Calculated properties

| Formula | System | Theory | Remark | b(¹⁰⁷Ag) (A∥ = a + 2b) [MHz] |
|---|---|---|---|---|
| alpha-quartz SiO2 | point defect Ag(Si), charge +1, spin 1, about C1 symmetry, nucleus: Ag with 4 O at 1.89 to 2.23 Å, part of the defect, 2.23 Å from the atom with the most spin | r²SCAN on HSE06 geometries | transition-metal guests' couplings missed their lab check; a lower, rearranged state exists; may be spin-contaminated; the orbital term is left out, and may be large | 4.61 |
| 3C-SiC | point defect Ag(Si), 3C polytype, charge +1, spin 1, about C3v symmetry, nucleus: Ag with 4 C at 2.13 to 2.14 Å, part of the defect, 2.13 Å from the atom with the most spin | DD-PBE0 on HSE06 geometries | transition-metal guests' couplings missed their lab check; the orbital term is left out, and may be large | 11.7 |